A Ga atom (bonded to 5 O; to 4 O without the defect; 3.33 Å from the defect) at an O vacancy holding one H (charge +1; as H on metal; the missing O was bonded to 2 In and 1 Zn; nearest metals Zn at 1.8 Å, In at 2.1 Å, In at 2.1 Å, Ga at 3.3 Å and Zn at 3.5 Å) in InGaZnO4 quenched into the amorphous state at 3 K ps⁻¹ was studied in DFT-r2SCAN (remark: not checked against measurements; a learned potential made the glass; without the cell's charged background, about 0.2 eV higher per unit of positive charge; with the core hole its sign may differ), where its initial-state Ga 1s binding energy relative to the average for gallium in the defect-free film equals 0.17 eV and its Ga 1s BE shift (initial state only, same atom, defective minus pristine) equals 0.17 eV.

Within DFT-r2SCAN, a Ga atom (neighbours O at 1.81, 1.82 and 1.88 Å; H at 1.66 Å; nearest metal Ga at 3.01 Å; 1.66 Å from the defect) at an O vacancy holding two H (charge +2; as one H on metal and a hydroxyl; the missing O was bonded to 2 In and 1 Ga; nearest metals Ga at 1.9 Å, In at 2.3 Å, In at 2.3 Å, Ga at 3.6 Å and In at 3.7 Å) in amorphous In-Ga-O with In:Ga = 1:1 (remark: not checked against measurements; a learned potential made the glass; without the cell's charged background, about 0.2 eV higher per unit of positive charge; with the core hole its sign may differ) is found to have an initial-state Ga 1s binding energy relative to the average for gallium in the defect-free film of 0.44 eV and a Ga 1s BE shift (initial state only, same atom, defective minus pristine) of 0.57 eV.

A Ga atom (bonded to 5 O; 2.56 Å from the defect) at interstitial H (charge +1; as a hydroxyl; nearest metals Ga at 2.4 Å, Ga at 2.6 Å, Ga at 2.6 Å, Ga at 2.8 Å and Ga at 3.4 Å) in amorphous Ga-Zn-O with Ga:Zn = 5:1 was studied in DFT-r2SCAN (remark: not checked against measurements; a learned potential made the glass; includes a lasting rearrangement of the glass; without the cell's charged background, about 0.2 eV higher per unit of positive charge; with the core hole its sign may differ), where its initial-state Ga 1s binding energy relative to the average for gallium in the defect-free film equals 0.11 eV and its Ga 1s BE shift (initial state only, same atom, defective minus pristine) equals 0.09 eV.

Within DFT-r2SCAN, a Ga atom (bonded to 5 O; 2.55 Å from the defect) at interstitial H (charge -1; as a hydroxyl; nearest metals Ga at 2.4 Å, Ga at 2.6 Å, Ga at 2.7 Å, Ga at 2.8 Å and Ga at 2.9 Å) in Ga2O3 in the amorphous state (remark: not checked against measurements; a learned potential made the glass; metals trap two of the electrons, and in HSE06 such forms are almost never as stable as charge +1; includes a lasting rearrangement of the glass; without the cell's charged background, about 0.2 eV higher per unit of positive charge; with the core hole its sign may differ) is found to have an initial-state Ga 1s binding energy relative to the average for gallium in the defect-free film of 0.00 eV and a Ga 1s BE shift (initial state only, same atom, defective minus pristine) of 0.17 eV.

A Ga atom (bonded to 4 O; 3.37 Å from the defect) at an O vacancy (charge +2; the missing O was bonded to 3 Ga; nearest metals Ga at 2.0 Å, Ga at 2.1 Å, Ga at 2.2 Å, Zn at 2.7 Å and Zn at 3.1 Å) in In-Ga-Zn oxide (amorphous, 1:2:1 metal atomic ratio) was studied in DFT-r2SCAN (remark: not checked against measurements; a learned potential made the glass; without the cell's charged background, about 0.2 eV higher per unit of positive charge; with the core hole its sign may differ), where its initial-state Ga 1s binding energy relative to the average for gallium in the defect-free film equals -0.05 eV and its Ga 1s BE shift (initial state only, same atom, defective minus pristine) equals 0.13 eV.

Within DFT-r2SCAN, a Ga atom (bonded to 5 O and 1 H; to 5 O without the defect; 1.76 Å from the defect) at interstitial H (charge -1; as H on metal; nearest metals Zn at 1.7 Å, Ga at 1.8 Å, In at 2.6 Å, Ga at 3.2 Å and Zn at 3.2 Å) in In-Ga-Zn oxide (amorphous, 3:1:2 metal atomic ratio) (remark: not checked against measurements; a learned potential made the glass; usually not the lowest form at this charge; without the cell's charged background, about 0.2 eV higher per unit of positive charge; with the core hole its sign may differ) is found to have an initial-state Ga 1s binding energy relative to the average for gallium in the defect-free film of -0.30 eV and a Ga 1s BE shift (initial state only, same atom, defective minus pristine) of -0.25 eV.

A Ga atom (bonded to 4 O; 2.29 Å from the defect) at interstitial H (charge +1; as a hydroxyl; nearest metals Ga at 2.3 Å, Ga at 2.4 Å, Ga at 2.5 Å, Ga at 2.8 Å and Ga at 3.4 Å) in amorphous In-Ga-O with In:Ga = 1:5 was studied in DFT-r2SCAN (remark: not checked against measurements; a learned potential made the glass; includes a lasting rearrangement of the glass; without the cell's charged background, about 0.2 eV higher per unit of positive charge; with the core hole its sign may differ), where its initial-state Ga 1s binding energy relative to the average for gallium in the defect-free film equals -0.01 eV and its Ga 1s BE shift (initial state only, same atom, defective minus pristine) equals -0.10 eV.